Simulation summary

Formula, Space group, System, Theory, Remark, Result
ReRu3Co2, Amm2, -, BLYP, -, density of states within about 0.2 eV of the Fermi level 1.018 states/eV per atom
TaNb3Mo3Al, R3, -0.75% biaxial strain in the (11-20) plane, DFT-r2SCAN, -, "density of states within about 0.2 eV of the Fermi level 0.576 states/eV per atom; energy relative to the unstrained cell 2.237 meV/atom; mean in-plane stress, positive in tension -2.604 GPa"
Np2Rh2Al, P4/mbm, -, DFT-HSE06, -, density of states within about 0.2 eV of the Fermi level 0.522 states/eV per atom; spin polarisation near the Fermi level 16.62 %; largest spin moment on one atom 3.432 μB
CaPt2GaSn, P4/nmm, -, DFT-PBEsol, -, density of states within about 0.2 eV of the Fermi level 0.551 states/eV per atom
Nb2Ru, P-3m1, -, DFT-r2SCAN, -, density of states within about 0.2 eV of the Fermi level 0.424 states/eV per atom
Zr3MoRu2Si3, Amm2, -1.5% uniaxial strain along [001], optB88-vdW, "doubtful: the average over energy may be far from the value at the Fermi level itself, and can even change the other way", density of states within about 0.2 eV of the Fermi level 0.371 states/eV per atom
C15 TiCr2, -, +2.4% uniaxial strain along [111], DFT-PBEsol, "doubtful: the k-mesh, or the interpolation on it, may be too coarse", density of states within about 0.2 eV of the Fermi level 0.552 states/eV per atom
Zn3CuS4, P-43m, +3% uniaxial strain along [111], r²SCAN+D4, -, density of states within about 0.2 eV of the Fermi level 0.619 states/eV per atom
LaAgIn5, P4/mmm, -, BEEF-vdW, -, density of states within about 0.2 eV of the Fermi level 0.494 states/eV per atom
CrMnPd6, P4/mmm, -, DFT (LDA), -, density of states within about 0.2 eV of the Fermi level 1.280 states/eV per atom; spin polarisation near the Fermi level 44.39 %; largest spin moment on one atom 3.580 μB
Sc2TiO, P63/mmc, -, DFT-HSE06, -, density of states within about 0.2 eV of the Fermi level 0.550 states/eV per atom
Y4AuAsSe2, P2/m, -0.8% uniaxial strain along [010], DFT-r2SCAN, -, "density of states within about 0.2 eV of the Fermi level 0.526 states/eV per atom; energy relative to the unstrained cell 0.467 meV/atom; uniaxial stress, positive in tension -0.719 GPa"
Zr4N3, R3m, -1.6% biaxial strain in the (0001) plane, DFT-r2SCAN, "doubtful: the average over energy may be far from the value at the Fermi level itself, and can even change the other way", density of states within about 0.2 eV of the Fermi level 0.614 states/eV per atom
ZrNbCoSi2, I-4m2, -, DFT-HSE06, -, density of states within about 0.2 eV of the Fermi level 0.326 states/eV per atom; spin polarisation near the Fermi level 16.20 %; largest spin moment on one atom 1.884 μB
Ti3Ta2NbGe4, Amm2, -2% biaxial strain in the (001) plane, DFT-PBEsol, -, "density of states within about 0.2 eV of the Fermi level 0.337 states/eV per atom; energy relative to the unstrained cell 13.89 meV/atom; mean in-plane stress, positive in tension -6.978 GPa"
TiAu4, I4/m, -, DFT (LDA), -, density of states within about 0.2 eV of the Fermi level 0.729 states/eV per atom
Ga2AlBP3Sb, P3m1, -, PBEsol+D3(BJ), -, density of states within about 0.2 eV of the Fermi level 0.141 states/eV per atom
SmPt2Zn2, P4/mmm, +0.8% biaxial strain in the (110) plane, DFT-PBEsol, doubtful, density of states within about 0.2 eV of the Fermi level 2.399 states/eV per atom
Cd4HgO5, C2/m, +3.6% biaxial strain in the (001) plane, AM05, "doubtful: the average over energy may be far from the value at the Fermi level itself, and can even change the other way", density of states within about 0.2 eV of the Fermi level 0.202 states/eV per atom
AuCuGaAl, F-43m, -, N12, -, density of states within about 0.2 eV of the Fermi level 0.439 states/eV per atom; mean Fermi velocity 9.024 10⁵ m/s
PdSn3, Pmmn, +0.5% biaxial strain in the (001) plane, optB88-vdW, "doubtful: the k-mesh, or the interpolation on it, may be too coarse", density of states within about 0.2 eV of the Fermi level 0.466 states/eV per atom
Pd2CuSn4, R-3m, +2% biaxial strain in the (11-20) plane, optB88-vdW, -, density of states within about 0.2 eV of the Fermi level 0.390 states/eV per atom
Sr2Pd2Al, Fdd2, +1% biaxial strain in the (001) plane, DFT-r2SCAN, -, "density of states within about 0.2 eV of the Fermi level 0.512 states/eV per atom; energy relative to the unstrained cell 1.397 meV/atom; mean in-plane stress, positive in tension 0.950 GPa"
TaAg2Al5, I4/mmm, -, DFT-HSE06, -, density of states within about 0.2 eV of the Fermi level 0.268 states/eV per atom; shear modulus (Hill average) 60.01 GPa; Young's modulus (Hill average) 149.8 GPa; elastic constant C11 183.7 GPa; elastic constant C12 95.97 GPa; elastic constant C13 59.96 GPa